Computed values

1. a shorted capacitor of wurtzite Al0.67Sc0.33N (0001) between Ir-ended IrAl(001) electrodes, 8 cation planes thick, ordered alloy with zigzag chains of the rarer cation, CsCl-type IrAl strained to fit the film, abrupt single-domain model, at the interface that the polarization points toward: r2SCAN+rVV10 (remark: not checked against measurements; the electrode is strained by up to 5.7%) areal density of contacts from the film's N to the electrode's Ir 4.8 per nm², shortest length of contacts from the film's N to the electrode's Ir 2.37 Å, mean length of contacts from the film's N to the electrode's Ir 2.40 Å, areal density of contacts from the film's Al to the electrode's Ir 21.7 per nm², shortest length of contacts from the film's Al to the electrode's Ir 2.50 Å, mean length of contacts from the film's Al to the electrode's Ir 2.71 Å